Simulation summary

Pb6S5Se (space group P-3m1, trigonal), (10-10) surface plane, 7.3 Å film | GGA-PBEsol | mean nearest-neighbor separation: 2.717 Å | height difference between the highest and lowest nuclei in the film: 6.224 Å | closest atom–atom distance: 2.680 Å
Zn2EuPAs (space group P3m1, trigonal), (11-20) surface plane, 4.1 Å film | r2SCAN meta-GGA | largest single-site spin moment (m_max): 6.562 Bohr magnetons
ordered Si0.5Ge0.5 (space group R-3m, rhombohedral) | WC (remark: doubtful: it includes the strain energy of another functional's geometry) | heat of formation: 0.02 eV/atom
SnSi2S6 (space group C2, monoclinic) | PBE+D3 | CBM effective mass: 0.49 mₑ
ordered Ge0.5Si0.5O2 (space group P2_1, monoclinic), (100) surface plane, 4.3 Å film | HSE06@PBE | VBM depth below vacuum: 9.72 eV
Pb2HfTiO6 (space group P4/mmm) | SevenNet-l3i5 (machine-learned potential) | volume per atom: 13.4 Å³ per atom
Sn6CuAu5 (space group C2/m, monoclinic), Cd_Au (site 1 of 3), 1 in 15 | r2SCAN+SOC (remark: doubtful: it includes the strain energy of another functional's geometry) | substitution energy E_sub: 0.60 eV
SnCs2Br2I4 (space group I4/mmm, tetragonal), (101) surface plane, 20.5 Å film | HSE06@PBE | VBM depth below vacuum: 6.32 eV
CuAgS (space group Cmcm, orthorhombic), (100) surface plane, 5.9 Å film | GGA-PBEsol | E_surf: 0.39 J/m2
Sn5Pb3S2Se2Te4 (space group P1) | r2SCAN meta-GGA | volume per atom: 30.4 Å³ per atom
ordered Hf0.5Ti0.5O2 (space group C2/m, monoclinic), (100) surface plane, 10.1 Å film | GGA-PBEsol | electron affinity χ: 3.66 eV
ZnSiN2 (space group R3m, rhombohedral), (11-20) surface plane, 6.2 Å film | MACE-MPA-0 (machine-learned potential) | E_surf: 1.01 J/m2
Sb4Se3Te3, P substituting for Te (site 3 of 3) in a sheet, 1 in 6 | r2SCAN meta-GGA | a: 4.096 Å | b lattice parameter: 7.093 Å | z_max − z_min of the atomic positions: 7.301 Å | average distance from the dopant site to its 3 nearest neighbors: 2.624 Å | per-atom area change ΔA/A0: -3.254 %
Al8WTi3 (space group Amm2, orthorhombic), neutral v_Al (next to 8 Al, 2 Ti and 2 W), 36-atom cell, from the pure elements | r2SCAN meta-GGA | defect formation enthalpy ΔHf: 1.49 eV
PdCoSi (space group P-62m, hexagonal), Al_Si (next to 6 Co and 3 Pd), 1 in 9 | GGA-PBEsol | substitution energy E_sub: 0.99 eV
Pt2Si3 (space group P6_3/mmc, hexagonal), (0001) surface plane, 18.2 Å film | GGA-PBE | workfunction: 4.32 eV